Calculated properties

PBE gives nickel sulfide (Ni$_5$S$_8$) (space group #12) ((001) plane strained biaxially by +1%) a V/N of 16 Å³/atom.
LAK gives iron cobalt nickel boride (FeCo$_2$NiB$_2$) (space group #8) ((010) plane strained biaxially by +2%) a magnetic moment of 1.0 μB per atom.
PBE predicts that SiO$_2$ (space group #180) ((0001) plane strained biaxially by +1.5%) has a theoretical band gap E$_g$ of 5.6 eV. As measured, unstrained SiO2 (phase not stated) has a band gap of 9.0 eV (indirect).
r²SCAN gives magnesium tungsten sulfide (Mg$_3$WS$_6$) (space group #225) a V/N of 21 Å³/atom.
PBE+D3(BJ) gives CuO (space group P63/mmc) (+2% biaxial strain in the (0001) plane) a lattice parameter along the a axis of 3.269 angstrom, a lattice constant c of 16.47 angstrom, a ρ of 5.198 g/cm3, an average nearest-neighbour interatomic distance of 1.889 angstrom, a smallest first-neighbour distance of oxygen of 1.887 angstrom and a longest center-to-vertex distance in the O coordination polyhedron of 1.889 angstrom. In the lab, unstrained CuO (C2/c) shows a density of 6.4 g/cm³ (293 to 298 K).
r2SCAN+D3(BJ) predicts that vanadium platinum sulfide (VPtS$_4$) (space group #10) has a density of electronic states g(E) within roughly 0.2 eV on either side of the Fermi level of 0.433 states/eV per atom, a spin polarisation in the vicinity of the Fermi level of 63.97 % and a largest on-site spin moment of 1.212 μ_B.
LDA gives Sn$_2$SiGe$_3$ (space group #156) a density of electronic states g(E) within roughly 0.2 eV on either side of the Fermi level of 0.063 states/eV per atom.
PBE predicts that SnSi$_5$Ge$_6$ (space group #5) has an electron effective mass m* of 0.14 m0.